Compound	System	Theory	Remark	Number of delocalised electrons contributed per dopant
InGaZnO4 (R3m) with Nb on 6.25% of the In sites (7.7×10²⁰ cm⁻³)	crystal with Ga and Zn in separate layers, periodic array of neutral dopants, at the undoped r2SCAN lattice, site symmetry 3m, no spin-orbit coupling	TASK on r²SCAN geometries	not checked against measurements; another form is close in energy, and other methods may prefer it; one dopant per cell can't show mixed charge states; dopant states pin the Fermi level, so the carrier count is an estimate	0.82
InAlP2 (P-4m2) with Si on 3.12% of the Al sites (3.4×10²⁰ cm⁻³)	ordered alloy, periodic array of neutral dopants, at the undoped r2SCAN lattice, no spin-orbit coupling	TASK on r²SCAN geometries	not checked against measurements	1
Cl-doped Zn2SnO4 (P4122), 6.25% Cl_O, 3.1×10²¹ cm⁻³	periodic array of neutral dopants, site beside 3 Zn and 1 Sn, at the undoped r2SCAN lattice, no spin-orbit coupling	LAK on r²SCAN geometries	not checked against measurements	1
γ-InSe in space group R3m with Si on 2% of its In sites, N(Si) = 3.4×10²⁰ cm⁻³	bulk, neutral dopants in a periodic supercell, site with 3 Se and 1 In neighbors below the layer midplane (along z), pristine r2SCAN+rVV10 lattice constants, 3m site symmetry, SOC neglected	r²SCAN on r²SCAN+rVV10 geometries	not checked against measurements; another form is close in energy, and other methods may prefer it	1